Simulation summary

Within HSE06, the (111) surface of ZnSc2Se4 [Fd-3m] (ending in half a plane of Sc over Zn, from the bulk band edges) is found to have an E_vac − E_VBM of 4.91 eV.